Computed values

According to DFT (r2SCAN), ordered Al0.875In0.125P in P-3m1, no. 164 has an average DOS within approximately ±0.4 eV of the Fermi level of 0.179 states/eV per atom.
According to r2SCAN+D3(BJ), CaS2C2O6H6 in R-3, no. 148 (remark: doubtful: it includes the strain energy of another functional's geometry) has an E_f of -1.2 eV atom⁻¹.